Computed values

dried amorphous SiO2, with strained, exposed Si and 1.4 free OH per nm², surface Si atom (bonded to 4 O, and to N of the adsorbate; 1.4 Å below the adsorbate-free surface's top heavy atom) beside intact adsorbed HfCp(NMe2)3, coverage 0.69 per nm² | HSE06 ΔSCF on r2SCAN+rVV10 geometries (remark: its lab check passed, but had no case like this; one small patch, and a learned potential made the glass; the surface is metastable, as it has a lower form; partly dissociated, with a bond stretched by over 18%) | Si 2p3/2 core-electron binding energy (CEBE) from the adsorbate-free substrate's vacuum level on a scale anchored to one measured line 109.10 eV | Si 2p3/2 CLS relative to the substrate component 0.25 eV
amorphous InGaZnO4 (cooled at 3 K/ps), 12 non-hydroxyl O atoms (those within 4 Å of the defect) at interstitial H (charge +1; as a hydroxyl; nearest metals Ga at 2.5 Å, Zn at 2.7 Å, Zn at 2.7 Å, In at 2.8 Å and Zn at 2.8 Å) | r2SCAN (remark: not checked against measurements; a learned potential made the glass; without the cell's charged background, about 0.2 eV higher per unit of positive charge) | average initial-state O 1s core-level binding energy shift relative to the same atoms in the defect-free structure 0.08 eV
a free-standing (100) film of 6 cation layers cut from non-polar orthorhombic (Pbcn) HfO2, indexed on a 4.9 × 5.7 × 5.2 Å cell, with 1 × (O replaced by NH) on each face per 30 Å² cell | r2SCAN+rVV10 (remark: not checked against measurements) | longitudinal surface stress along the 5.20 Å edge of the surface cell (negative if compressive) 0.67 N/m | surface stress component perpendicular to the 5.20 Å axis (positive in tension) 6.34 N/m | magnitude of the surface shear stress along the 5.20 Å cell edge 0.30 N/m
bare Ru(0001), Al atom (in C4H10AlO; bonded to O and C, and to 2 Ru of the surface) of reacted AlMe2(OiPr) (split into C4H10AlO (on Ru) and CH3 (on Ru)), coverage 0.99 per nm² | r2SCAN+rVV10 (remark: other products may be lower) | Al-O bond distance 1.80 angstrom | Al-C bond distance 1.95 angstrom | d$_{min}$(Al_ads–Ru_surf) 2.59 angstrom | max. Al-Ru bond length (adsorbate-substrate) 2.61 angstrom | height above the topmost non-hydrogen atom of the adsorbate-free surface 2.1 angstrom